Q: What does SevenNet-0 (machine-learned potential) give for RuNiSn8 (I-4c2) (remark: without LO-TO splitting)?
A: The highest-frequency Γ mode without LO–TO splitting is 158 cm-1.

Q: What does PET-OMAD-S (machine-learned potential) give for lithium yttrium indium phosphide (LiYInP2) (Pmmm, no. 47) (remark: without LO-TO splitting)?
A: The highest-frequency Γ mode without LO–TO splitting is 407 cm-1.

Q: What does SevenNet-0 (machine-learned potential) give for D022 niobium trialuminide (+3.6% uniaxial strain along [001], other dimensions held) (remark: without LO-TO splitting)?
A: The highest-frequency Γ mode without LO–TO splitting is 320 cm-1.

Q: What does SevenNet-0 (machine-learned potential) give for the Fe-Co-Ni compound FeCoNi2 (Pmmm, no. 47) (remark: without LO-TO splitting)?
A: The highest-frequency Γ mode without LO–TO splitting is 270 cm-1.